Computed values

With r²SCAN, we obtain for an O atom (bonded to 1 In, 1 Ga and 1 Zn; 2.78 Å from the defect) at interstitial H (charge -1; as H on metal; nearest metals Ga at 1.7 Å, Ga at 1.8 Å, Ga at 2.5 Å, In at 2.8 Å and Ga at 3.2 Å) in a-InGaZnO4 model prepared by cooling at 270 K/ps (remark: not checked against measurements; a learned potential made the glass; usually not the lowest form at this charge; includes a lasting rearrangement of the glass; without the cell's charged background, about 0.2 eV higher per unit of positive charge; with the core hole its sign may differ) an initial-state O 1s binding-energy shift (relative to its element's mean in the defect-free film) of 0.16 eV and an initial-state O 1s binding-energy shift (relative to the same atom without the defect) of 0.13 eV.